Simulation summary

| Compound | Symmetry | System | Theory | Remark | Result |
|---|---|---|---|---|---|
| 4H-SiC | P63mc | Y on the Si site (Y_Si), Si_k site, net magnetic moment 0 μB when the charge is +1 and 1 μB when it is 0 | HISS | the spin is unsure; may be a broken-symmetry spin state; such values missed their lab check | vertical emission energy if radiative (electron capture at charge +1) 2.67 eV; vertical photoionization energy (hole release from charge +1) 1.01 eV |
| Ga1 In1 O4 Zn1 | P2/m | Mg–vacancy complex (Mg_Zn–v_Zn), ordered-cation model, N↑ − N↓ equivalent to 1 μB at q = +1 and 0 μB at q = 0 | HISS | one charge is never the lowest (negative U); such values missed their lab check | vertical emission energy if radiative (electron capture at charge +1) 0.49 eV; vertical photoionization energy (electron release from charge 0) 3.78 eV; vertical emission energy if radiative (hole capture at charge 0) 0.26 eV; vertical photoionization energy (hole release from charge +1) 3.56 eV |
| beta-Ga2O3 | C2/m | S on O's site, on the O site with 3 Ga neighbours at a mean 1.91 Å, net spin 1 μB at charge +3 and 0 μB at charge +2 | HISS | one charge is never the lowest (negative U); such values missed their lab check | vertical emission energy if radiative (electron capture at charge +3) 2.98 eV |
| Si | - | B–Te complex (B_Si–Te_Si), total spin moment of 0 μB in the +1 charge state and 1 μB in the 0 charge state | HISS | depends on the cell's size; such values missed their lab check | vertical emission energy if radiative (electron capture at charge +1) 0.06 eV; vertical photoionization energy (electron release from charge 0) 0.10 eV; vertical emission energy if radiative (hole capture at charge 0) 1.32 eV; vertical photoionization energy (hole release from charge +1) 1.36 eV |
| C | Fd-3m | interstitial C next to interstitial H, net spin 0 μB at charge +1 and 1 μB at charge 0 | r²SCAN | such energies were too low in their lab check | vertical emission energy if radiative (electron capture at charge +1) 3.66 eV; vertical photoionization energy (electron release from charge 0) 3.88 eV; vertical emission energy if radiative (hole capture at charge 0) 0.48 eV; vertical photoionization energy (hole release from charge +1) 0.70 eV |
| monoclinic HfO2 | P21/c | Mg on Hf's site next to Ti on Hf's site, net spin 0 μB at charge 0 and 1 μB at charge -1, in a metastable form at charge -1 | HSE | one charge is never the lowest (negative U); such energies were too low in their lab check | vertical emission energy if radiative (electron capture at charge 0) 0.88 eV; vertical photoionization energy (electron release from charge -1) 3.11 eV |
| rutile TiO2 | P42/mnm | Ru on the Ti site (Ru_Ti), total spin moment of 2 μB in the +2 charge state and 3 μB in the +1 charge state | HISS | a lower electronic state was found; depends on the cell's size; such values missed their lab check | vertical emission energy if radiative (electron capture at charge +2) 2.54 eV |
| Ga1 N1 | - | O–vacancy complex (O_N–v_Ga), total spin moment of 1 μB in the -1 charge state and 0 μB in the -2 charge state | HSE | such energies were too low in their lab check | vertical emission energy if radiative (electron capture at charge -1) 0.72 eV; vertical photoionization energy (electron release from charge -2) 1.93 eV; vertical emission energy if radiative (hole capture at charge -2) 1.28 eV; vertical photoionization energy (hole release from charge -1) 2.50 eV |
| cubic Y2O3 | Ia-3 | Sb on Y's site, on the Y site with 6 O neighbours at a mean 2.28 Å, net spin 1 μB at charge -1 and 0 μB at charge -2 | HISS | one charge is never the lowest (negative U); such values missed their lab check | vertical emission energy if radiative (electron capture at charge -1) 0.36 eV; vertical photoionization energy (electron release from charge -2) 2.71 eV |
| Al1 N1 | - | N self-interstitial (N_i), total spin moment of 0 μB in the +3 charge state and 1 μB in the +2 charge state | HSE | such energies were too low in their lab check | vertical emission energy if radiative (electron capture at charge +3) 3.73 eV; vertical photoionization energy (hole release from charge +3) 1.86 eV |
| HfZrO4 | Pc | Ta on Hf's site next to interstitial H, net spin 0 μB at charge +2 and 1 μB at charge +1 | r²SCAN | one charge is never the lowest (negative U); the pair isn't bound at some charges; the host also self-traps holes; such energies were too low in their lab check | vertical emission energy if radiative (hole capture at charge +1) 2.92 eV |
| alpha-Al2O3 | R-3c | Mo on Al's site, net spin 2 μB at charge +1 and 3 μB at charge 0 | DD-r2SCAN | such values missed their lab check | vertical emission energy if radiative (electron capture at charge +1) 4.74 eV; vertical photoionization energy (electron release from charge 0) 7.08 eV; vertical emission energy if radiative (hole capture at charge 0) 3.07 eV; vertical photoionization energy (hole release from charge +1) 5.40 eV |
| monoclinic ZrO2 | P21/c | Bi on the Zr site (Bi_Zr), total spin moment of 0 μB in the +1 charge state and 1 μB in the 0 charge state | HSE | one charge is never the lowest (negative U); such energies were too low in their lab check | vertical emission energy if radiative (electron capture at charge +1) 2.05 eV; vertical photoionization energy (electron release from charge 0) 4.21 eV |
| tetragonal SrTiO3 | I4/mcm | Tc on Ti's site, net spin 0 μB at charge +3 and 1 μB at charge +2 | DD-r2SCAN | depends on the cell's size; may include a distortion of the host itself; such values missed their lab check | vertical emission energy if radiative (electron capture at charge +3) 1.57 eV; vertical photoionization energy (electron release from charge +2) 3.34 eV; vertical emission energy if radiative (hole capture at charge +2) 0.41 eV; vertical photoionization energy (hole release from charge +3) 2.18 eV |
| MgO | Fm-3m | Sn on Mg's site, net spin 1 μB at charge +1 and 0 μB at charge 0 | HISS | one charge is never the lowest (negative U); such values missed their lab check | vertical emission energy if radiative (electron capture at charge +1) 1.18 eV; vertical photoionization energy (electron release from charge 0) 4.21 eV; vertical emission energy if radiative (hole capture at charge 0) 3.60 eV; vertical photoionization energy (hole release from charge +1) 6.63 eV |
| O1 Zn1 | - | In–vacancy complex (In_Zn–v_Zn), total spin moment of 2 μB in the +1 charge state and 1 μB in the 0 charge state | DD-r2SCAN | such values missed their lab check | vertical emission energy if radiative (electron capture at charge +1) 1.42 eV; vertical photoionization energy (electron release from charge 0) 3.19 eV; vertical emission energy if radiative (hole capture at charge 0) 0.16 eV; vertical photoionization energy (hole release from charge +1) 1.92 eV |
| beta-Si3N4 | - | Mg–Si complex (Mg_Si–Si_N), 3-fold Si-coordinated N site, mean distance 1.73 Å, total magnetic moment 0 μB for q = +1 and 1 μB for q = 0 | r²SCAN | such energies were too low in their lab check | vertical emission energy if radiative (electron capture at charge +1) 1.65 eV; vertical photoionization energy (electron release from charge 0) 3.49 eV; vertical emission energy if radiative (hole capture at charge 0) 1.50 eV; vertical photoionization energy (hole release from charge +1) 3.34 eV |
| As1 Ga1 | - | interstitial Mo (Mo_i), total spin moment of 2 μB in the +2 charge state and 1 μB in the +1 charge state | HSE | such energies were too low in their lab check | vertical emission energy if radiative (electron capture at charge +2) 0.82 eV; vertical photoionization energy (electron release from charge +1) 1.13 eV; vertical emission energy if radiative (hole capture at charge +1) 0.22 eV; vertical photoionization energy (hole release from charge +2) 0.53 eV |